crystal & system & theory & remark & result \\
\hline
amorphous gallium zinc oxide with an atomic Ga:Zn ratio of 1:2 & O atom (bonded to 1 Ga and 3 Zn; 3.81 Å from the defect) at interstitial H (charge +1; as a hydroxyl; nearest metals Ga at 2.5 Å, Zn at 2.5 Å, Zn at 2.8 Å, Ga at 3.0 Å and Zn at 3.3 Å) & HSE06 on r²SCAN geometries & such values missed their lab check; a learned potential made the glass; includes a lasting rearrangement of the glass & oxygen-17 quadrupolar coupling C_Q 3.44 MHz \\
amorphous oxide with a metal composition of In:Ga:Zn = 2:1:1 & O atom (bonded to 3 In and 1 Ga; 2.41 Å from the defect) at an O vacancy holding one H (charge -1; as H on metal; the missing O was bonded to 1 In, 1 Ga and 1 Zn; nearest metals Ga at 1.5 Å, In at 1.9 Å, Zn at 2.4 Å, Ga at 3.4 Å and Ga at 3.6 Å) & HSE06 on r²SCAN geometries & such values missed their lab check; a learned potential made the glass; it may ionize in a larger cell; metals trap two of the electrons, and in HSE06 such forms are almost never as stable as charge +1 & oxygen-17 quadrupolar coupling C_Q 1.96 MHz \\
amorphous indium gallium oxide with an atomic In:Ga ratio of 1:5 & O atom (bonded to 1 In and 2 Ga; 3.66 Å from the defect) at interstitial H (charge +1; as a hydroxyl; nearest metals Ga at 2.3 Å, Ga at 2.6 Å, Ga at 2.8 Å, Ga at 2.8 Å and Ga at 2.8 Å) & LAK on r²SCAN geometries & such values missed their lab check; a learned potential made the glass & oxygen-17 quadrupolar coupling C_Q 5.08 MHz \\
amorphous Ga$_{2}$O$_{3}$ (a-Ga$_{2}$O$_{3}$) & O atom (bonded to 3 Ga; 3.66 Å from the defect) at an O vacancy holding one H (charge +1; as H on metal; the missing O was bonded to 3 Ga; nearest metals Ga at 1.9 Å, Ga at 2.2 Å, Ga at 2.2 Å, Ga at 3.2 Å and Ga at 3.4 Å) & r2SCAN & such values missed their lab check; a learned potential made the glass & oxygen-17 quadrupolar coupling C_Q 5.96 MHz; electric-field-gradient (EFG) asymmetry η 0.72 \\
amorphous indium zinc oxide with an atomic In:Zn ratio of 5:1 & O atom (bonded to 2 In and 1 Zn at 1.89 to 2.12 Å), defect-free, quenched sample 4 & LAK on r²SCAN geometries & such values missed their lab check; a learned potential made the glass & oxygen-17 quadrupolar coupling C_Q 5.94 MHz \\
amorphous indium gallium oxide with an atomic In:Ga ratio of 3:1 & O atom (bonded to 2 In and 2 Ga; 3.63 Å from the defect) at interstitial H (charge +1; as a hydroxyl; nearest metals Ga at 2.5 Å, In at 2.5 Å, In at 2.6 Å, In at 2.6 Å and In at 3.1 Å) & r2SCAN & such values missed their lab check; a learned potential made the glass & oxygen-17 quadrupolar coupling C_Q 3.08 MHz; electric-field-gradient (EFG) asymmetry η 0.08 \\
amorphous gallium zinc oxide with an atomic Ga:Zn ratio of 5:1 & O atom (bonded to 2 Ga and 1 Zn; 2.85 Å from the defect) at interstitial H (charge -1; as a hydroxyl; nearest metals Ga at 2.3 Å, Ga at 2.4 Å, Ga at 2.6 Å, Ga at 2.7 Å and Zn at 3.1 Å) & HSE06 on r²SCAN geometries & such values missed their lab check; a learned potential made the glass; metals trap two of the electrons & oxygen-17 quadrupolar coupling C_Q 5.79 MHz \\
amorphous indium zinc oxide with an atomic In:Zn ratio of 1:2 & O atom (neighbours In at 2.05 Å (which has 4 O), In at 2.20 Å (6 O), In at 2.45 Å (6 O), In at 2.49 Å (6 O); 2.19 Å from the defect) at an O vacancy (charge +2; the missing O was bonded to 2 In and 2 Zn; nearest metals In at 2.2 Å, Zn at 2.2 Å, In at 2.3 Å, Zn at 2.8 Å and Zn at 3.4 Å) & HSE06 on r²SCAN geometries & such values missed their lab check; a learned potential made the glass & oxygen-17 quadrupolar coupling C_Q 4.97 MHz; electric-field-gradient (EFG) asymmetry η 0.46 \\
amorphous oxide with a metal composition of In:Ga:Zn = 3:2:1 & O atom (bonded to 2 In and 1 Ga at 1.90 to 2.20 Å), defect-free, quenched sample 7 & r²SCAN with semicore states & such values missed their lab check; a learned potential made the glass; the sign means little, as η is near 1 & oxygen-17 quadrupolar coupling C_Q 5.16 MHz \\
amorphous gallium zinc oxide with an atomic Ga:Zn ratio of 1:5 & O atom (bonded to 1 Ga and 3 Zn; 3.16 Å from the defect) at an O vacancy holding one H (charge -1; as H on metal; the missing O was bonded to 1 Ga and 3 Zn; nearest metals Ga at 1.6 Å, Zn at 1.7 Å, Zn at 2.1 Å, Zn at 2.2 Å and Zn at 3.0 Å) & r2SCAN & such values missed their lab check; a learned potential made the glass; it may ionize in a larger cell; metals trap two of the electrons, and in HSE06 such forms are almost never as stable as charge +1 & oxygen-17 quadrupolar coupling C_Q -2.27 MHz; electric-field-gradient (EFG) asymmetry η 0.88 \\
amorphous In-Zn oxide (In:Zn = 1:5) & O atom (bonded to 2 In and 2 Zn; 3.34 Å from the defect) at interstitial H (charge +1; as a hydroxyl; nearest metals Zn at 2.2 Å, Zn at 2.4 Å, Zn at 2.5 Å, Zn at 2.6 Å and Zn at 3.0 Å) & LAK on r²SCAN geometries & such values missed their lab check; a learned potential made the glass; includes a lasting rearrangement of the glass & oxygen-17 quadrupolar coupling C_Q -2.31 MHz \\
amorphous In-Ga oxide (In:Ga = 2:1) & O atom (bonded to 4 In; 2.65 Å from the defect) at an O vacancy with one H 4.3 Å away (charge -1; as H on metal; the missing O was bonded to 2 In and 1 Ga; the metals nearest to the vacant site are In at 1.8 Å, In at 2.0 Å, In at 2.2 Å, In at 2.3 Å and In at 3.8 Å) & LAK on r²SCAN geometries & such values missed their lab check; a learned potential made the glass; it may ionize in a larger cell; metals trap two of the electrons, and in HSE06 such forms are almost never as stable as charge +1 & oxygen-17 quadrupolar coupling C_Q -2.59 MHz \\